r2SCAN meta-GGA gives GdPdCd (P-62m) a bulk modulus B of 87 GPa.
r2SCAN meta-GGA gives Zr4InN2 (Cmcm) a bulk modulus B of 163 GPa.